{"formula": "LiTl(110)/cubic La2O3(110) stack", "xc": "r²SCAN+rVV10", "shortest distance across [Å]": 1.82, "interface dipole [eV]": 2.25}
{"formula": "Fm-3m VN(100) on P4/nmm AgLaOS(001)", "xc": "r²SCAN+rVV10", "shortest distance across [Å]": 2.26}